Simulation summary

r2SCAN+U gives K3Cr(OH)6 (space group R-3c) an electron effective mass of 0.59 m_e.

r2SCAN+rVV10 predicts that Cd1 In2 S1 Se3 (space group No. 1) has an electron effective mass of 0.17 m_e.

r2SCAN+rVV10 predicts that K1 S1 Te1 Y1 (space group No. 160) has an electron effective mass of 0.56 m_e.

r2SCAN meta-GGA gives Cd1 Ga2 S3 Se1 (space group No. 1) an electron effective mass of 0.23 m_e.

r2SCAN+rVV10 gives C₁₇H₁₄FNO₃ (space group No. 4) an electron effective mass of 30.00 m_e.

r2SCAN+rVV10 gives Ge1 Rb4 Se6 Si1 (space group No. 8) an electron effective mass of 1.10 m_e.

r2SCAN meta-GGA gives K1 O4 Rh1 Sn1 (space group No. 74) an electron effective mass of 0.96 m_e.

r2SCAN meta-GGA predicts that Ag2 F6 Ga1 K1 (space group No. 14) has an electron effective mass of 0.52 m_e.